Simulation summary

| Compound | Space group | System | Theory | Result |
|---|---|---|---|---|
| platinum tetrafluoride | Fdd2 | (010) surface, outermost layer a half-occupied layer of F, subsurface a half-occupied layer of F and Pt | r2SCAN meta-GGA | outer atoms move out from slab middle (F) -0.58 Å |
| Cs<sub>2</sub>TlBr<sub>5</sub> | Pnma | (100) surface, outermost layer a half-occupied layer of Cs, subsurface Cs, 3 Br, 3 Br, a half-occupied layer of Cs and Tl | r²SCAN+rVV10 | outer atoms move out from slab middle (Cs) -0.29 Å |
| Sc<sub>5</sub>CP<sub>2</sub> | Pbam | (100) surface, outermost layer Sc, subsurface Sc and P | r2SCAN meta-GGA | outer atoms move out from slab middle (Sc) -0.07 Å |
| La<sub>2</sub>IrGa<sub>10</sub> | I4/mmm | (116) surface, outermost layer Ga, subsurface 3 Ga | r2SCAN meta-GGA | outer atoms move out from slab middle (Ga) 0.01 Å |
| AgAuTe<sub>4</sub> | P2/c | (010) surface, outermost layer Ag, subsurface 2 Te | r²SCAN+rVV10 | outer atoms move out from slab middle (Ag) -0.75 Å |
| MnNi<sub>6</sub>Ge | P4/mmm | (201) surface, outermost layer MnNi<sub>6</sub>Ge, subsurface MnNi<sub>6</sub>Ge | r2SCAN meta-GGA | outer atoms move out from slab middle (Ni) -0.06 Å; outer atoms move out from slab middle (Mn) 0.12 Å; outer atoms move out from slab middle (Ge) 0.05 Å |
| Co<sub>5</sub>Ir | C2/m | (001) surface, outermost layer a half-occupied layer of Ir, subsurface Co | r2SCAN meta-GGA | outer atoms move out from slab middle (Ir) -0.20 Å |
| double perovskite Ca<sub>2</sub>CrSbO<sub>6</sub> | - | (10-1) surface, outermost layer 2 O, subsurface O | r²SCAN+U | outer atoms move out from slab middle (O) -0.18 Å |
| wurtzite CdSe | P63mc | (10-10) surface, ending in CdSe over CdSe | r²SCAN+rVV10 | outer atoms move out from slab middle (Cd) -0.64 Å; outer atoms move out from slab middle (Se) 0.22 Å |
| ScAu<sub>3</sub> | Pmmn | (001) surface, outermost layer 2 Au, subsurface ScAu | r2SCAN meta-GGA | outer atoms move out from slab middle (Au) -0.10 Å |
| CaPt<sub>2</sub>Al<sub>2</sub> | I4/mmm | (001) surface, outermost layer a half-occupied layer of Ca, subsurface Pt | r2SCAN meta-GGA | outer atoms move out from slab middle (Ca) -0.26 Å |
| lithium indium diphosphate | P2<sub>1</sub> | (100) surface, outermost layer O, subsurface O | r2SCAN meta-GGA | outer atoms move out from slab middle (O) -0.11 Å |
| yttrium dititanate | C2/m | (010) surface, outermost layer Y, subsurface 2 O | r2SCAN meta-GGA | outer atoms move out from slab middle (Y) -0.24 Å |
| C49 HfSi2 | Cmcm | (001) surface, ending in half a plane of HfSi2 over HfSi2 | r2SCAN meta-GGA | outer atoms move out from slab middle (Hf) -0.13 Å |
| CaAg<sub>4</sub> | I4/m | (121) surface, outermost layer CaAg<sub>4</sub>, subsurface CaAg<sub>4</sub> | r2SCAN meta-GGA | outer atoms move out from slab middle (Ca) 0.26 Å |
| NaY<sub>3</sub>SiS<sub>7</sub> | P6<sub>3</sub> | (10-10) surface, outermost layer a half-occupied layer of Na, subsurface S | r2SCAN meta-GGA | outer atoms move out from slab middle (Na) 0.30 Å |